Computed values

the reaction HCO* → CO* + H* on Rh(100) by RPBE//rev-vdW-DF2 → forward activation barrier from the adsorbed reactant 0.50 eV